evGW@r²SCAN run on BaLi2O4Si in I-42m, under biaxial strain of -1% in the (100) plane finished: calculated band gap = 7.86 eV
vdW-DF-cx run on CoIn2NiSb2 in R3m finished: calculated band gap = 0.00 eV
HSE06 hybrid DFT run on Au5Cr3 in Cmmm, pressure: 2 GPa (remark: not the ground state) finished: calculated band gap = 0.00 eV
HSE06 hybrid DFT run on KNaO4Zn3 in Cm, +2.25% biaxial strain in (001), no Poisson relaxation finished: calculated band gap = 2.74 eV